## trigonal TiAgAl (P3m1, no. 156)
DFT-PBEsol results
formation energy: -0.1 eV/atom